{"compound": "K2NiF4-type distrontium ruthenate", "method": "BLYP", "N(E) within ~0.4 eV of E_F [states/eV per atom]": 0.479}
{"compound": "RuSr2LiO6", "space_group": "#225", "system": "neutral Li on the Ru site (LiRu), 40-atom cell", "method": "r2SCAN", "N(E) within ~0.4 eV of E_F [states/eV per atom]": 0.619}
{"compound": "Nb3Ta2Zr", "space_group": "#123", "system": "neutral Zr vacancy (VZr), 24-atom cell", "method": "PBEsol", "N(E) within ~0.4 eV of E_F [states/eV per atom]": 1.406}
{"compound": "GaZn2Ir2", "space_group": "#127", "system": "In replacing Zn (InZn), 1 in 12", "method": "r2SCAN+SOC", "N(E) within ~0.4 eV of E_F [states/eV per atom]": 0.304}
{"compound": "MoTa3S6Se2", "space_group": "#44", "system": "neutral Ta vacancy (VTa) (next to 4 S and 2 Se), 24-atom cell", "method": "r2SCAN+D3(BJ)", "N(E) within ~0.4 eV of E_F [states/eV per atom]": 0.562}
{"compound": "Ta4ZrHf", "space_group": "#216", "system": "neutral Hf on the Zr site (HfZr), 24-atom cell", "method": "BEEF-vdW", "N(E) within ~0.4 eV of E_F [states/eV per atom]": 1.885}
{"compound": "Sn2Ag2La", "space_group": "#139", "system": "neutral Sn on the Ag site (SnAg), 25-atom cell", "method": "PBEsol", "N(E) within ~0.4 eV of E_F [states/eV per atom]": 0.391}
{"compound": "Al3NiRh2TiHf2", "space_group": "#38", "method": "rev-vdW-DF2", "N(E) within ~0.4 eV of E_F [states/eV per atom]": 0.528}
{"compound": "CuTaGe", "space_group": "#62", "system": "neutral Ta vacancy (VTa), 24-atom cell", "method": "LDA", "N(E) within ~0.4 eV of E_F [states/eV per atom]": 0.362}
{"compound": "SnAg2GeTe4", "space_group": "#42", "system": "neutral Ag on the Ge site (AgGe), 32-atom cell", "method": "optB88-vdW", "N(E) within ~0.4 eV of E_F [states/eV per atom]": 0.356}
{"compound": "Ni2Y2Te", "space_group": "#187", "system": "neutral Te vacancy (VTe), 35-atom cell", "method": "r2SCAN", "N(E) within ~0.4 eV of E_F [states/eV per atom]": 0.880}
{"compound": "Mo2NbTi", "space_group": "#123", "system": "Pb replacing Mo (PbMo), 1 in 16", "method": "r2SCAN", "N(E) within ~0.4 eV of E_F [states/eV per atom]": 1.021}
{"compound": "MnCu4Te4", "space_group": "#121", "method": "vdW-DF2", "N(E) within ~0.4 eV of E_F [states/eV per atom]": 0.403, "spin polarization near the Fermi level [%]": 49.20, "maximum atom-resolved spin moment [μ_B]": 3.288}
{"compound": "Ga3Sc9O2", "space_group": "#164", "system": "Pb replacing Ga (PbGa) (site 2 of 2), 1 in 6", "method": "r2SCAN", "N(E) within ~0.4 eV of E_F [states/eV per atom]": 0.866}
{"compound": "Ga3Al3Zn2Ti4", "space_group": "#8", "method": "LDA", "N(E) within ~0.4 eV of E_F [states/eV per atom]": 0.475}
{"compound": "Pt5Se8Te2", "space_group": "P-3m1", "system": "neutral Se-on-Pt antisite (site 2 of 3), 45-atom cell", "method": "rVV10", "N(E) within ~0.4 eV of E_F [states/eV per atom]": 0.333}
{"compound": "CoPtNiSi6", "space_group": "P3m1", "method": "MS-PBEl", "N(E) within ~0.4 eV of E_F [states/eV per atom]": 0.179}
{"compound": "TiSi2 (titanium disilicide)", "space_group": "#153", "system": "Al replacing Ti (AlTi), 1 in 9", "method": "r2SCAN+SOC", "remark": "doubtful: the average over energy may be far from the value at the Fermi level itself, and can even change the other way", "N(E) within ~0.4 eV of E_F [states/eV per atom]": 0.372}
{"compound": "Ni2La2GeSi", "space_group": "#187", "system": "Pt replacing Ni (PtNi) (next to 3 Ge), 1 in 8", "method": "HISS", "N(E) within ~0.4 eV of E_F [states/eV per atom]": 0.550}
{"compound": "Cu3SbS4", "space_group": "P-43m", "method": "LDA", "N(E) within ~0.4 eV of E_F [states/eV per atom]": 0.385}
{"compound": "Au3Al2", "space_group": "R-3m", "method": "HSE06", "N(E) within ~0.4 eV of E_F [states/eV per atom]": 0.279}
{"compound": "ZnMg5", "space_group": "#155", "system": "Al replacing Zn (AlZn), 1 in 8", "method": "SCAN+rVV10", "N(E) within ~0.4 eV of E_F [states/eV per atom]": 0.325}
{"compound": "Al12W2NbTi", "space_group": "#47", "system": "neutral Al vacancy (VAl) (site 1 of 6), 32-atom cell", "method": "HSE03", "N(E) within ~0.4 eV of E_F [states/eV per atom]": 0.184}
{"compound": "V4Ta3HfC8", "space_group": "#6", "method": "PBEsol", "N(E) within ~0.4 eV of E_F [states/eV per atom]": 0.418}
{"compound": "ZnTi2N MAX phase", "method": "optB88-vdW", "N(E) within ~0.4 eV of E_F [states/eV per atom]": 0.575}
{"compound": "Mn2Hg5", "space_group": "P4/mbm", "lab value": "ordered moment 4.5 μB (tetragonal, for Mn, 4.2 K)", "method": "LDA", "N(E) within ~0.4 eV of E_F [states/eV per atom]": 0.723, "spin polarization near the Fermi level [%]": -55.25, "maximum atom-resolved spin moment [μ_B]": 3.792}
{"compound": "Ga2Sc4CN", "space_group": "#164", "system": "neutral Ga on the Sc site (GaSc) (next to 3 C), 32-atom cell", "method": "PBEsol", "N(E) within ~0.4 eV of E_F [states/eV per atom]": 0.540}
{"compound": "NbTi2C2N", "space_group": "#107", "method": "r2SCAN", "N(E) within ~0.4 eV of E_F [states/eV per atom]": 0.324}
{"compound": "SnTi2N", "space_group": "#194", "method": "r2SCAN", "N(E) within ~0.4 eV of E_F [states/eV per atom]": 0.632}
{"compound": "CuAgBa2", "space_group": "#2", "system": "neutral Ag vacancy (VAg), 32-atom cell", "method": "r2SCAN+SOC", "N(E) within ~0.4 eV of E_F [states/eV per atom]": 0.751}
{"compound": "TaNb2MoC2", "space_group": "P3m1", "system": "Si substituting for C (next to 6 Nb), 1 in 8", "method": "r2SCAN", "N(E) within ~0.4 eV of E_F [states/eV per atom]": 0.392}
{"compound": "Rh2SrSiGe", "space_group": "#107", "method": "r2SCAN", "N(E) within ~0.4 eV of E_F [states/eV per atom]": 0.321}